Task: estimate the r²SCAN result for Sc3Au2In3 in P-62m.
Answer: minimum Sc–Au interatomic distance 2.85 Å and minimum Au–In interatomic distance 2.97 Å

Task: estimate the r2SCAN+U+rVV10 result for Cl9 Rb3 Ti2 in Cmc2_1, No. 36.
Answer: minimum Ti–Cl interatomic distance 2.32 Å and minimum Rb–Cl interatomic distance 3.41 Å